Calculated properties

According to PBE, the (101̄0) In₃Ni₂ surface [P3̄m1] (film 7.7 angstroms in thickness) has a mean NN distance of 2.577 Å, a height difference between the highest and lowest nuclei in the film of 6.448 Å and a minimum nearest-neighbour distance of 2.496 Å.